DFT results

According to GGA-PBEsol, Mg6MnO8 (Fm-3m) has a second-order elastic constant C44 of 115.7 GPa, a highest spin magnetic moment among all atomic sites of 2.566 Bohr magnetons and a ν_H of 0.205.